Compound & Space group & Case & Theory & Electronic permittivity, as AMSET was given it \\
\hline
ScInS3 & Fddd & temperature: 600, bands: hse06, carriers: holes, doping: 19 & perturbation theory (r2SCAN) & 7.1 \\
AgGaTeSe & I2$_{1}$2$_{1}$2$_{1}$ & - & perturbation theory (r2SCAN) & 8.8 \\
Rb$_{2}$Sn$_{2}$O$_{3}$ & I2$_{1}$3 & - & perturbation theory (r2SCAN) & 4.4 \\
gallium monoxide & Imm2 & - & perturbation theory (r2SCAN) & 4.1 \\
Be$_{5}$Te$_{3}$Se$_{2}$ & C2 & temperature: 600, bands: hse06, carriers: holes, doping: 19 & perturbation theory (r2SCAN) & 6.5 \\
BaGa2SiSe6 & P1 & - & perturbation theory (r2SCAN) & 6.1 \\
cadmium silicon phosphide & I-42d & - & perturbation theory (r2SCAN) & 9.6 \\
NaInS2 & R-3m & - & perturbation theory (r2SCAN) & 5.3 \\
Cu2Cd3(AsO4)4 & P1 & - & perturbation theory (r2SCAN+U) & 4.4 \\
Al$_{2}$TeSe$_{4}$ & I4/m & - & perturbation theory (r2SCAN) & 8.0 \\
Ag$_{2}$CdSiTe$_{4}$ & I-42m & - & perturbation theory (r2SCAN) & 9.4 \\
LaAgOSe & P4/nmm & - & perturbation theory (r2SCAN) & 6.7 \\